| Formula | Space group | Case | Functional | Ionisation energy [eV] |
|---|---|---|---|---|
| ordered Cd₀.₆Zn₀.₄Te(100) surface | I4̄m2, No. 119 | 8.9 Å thick layer | DFT-PBEsol | 5.2 |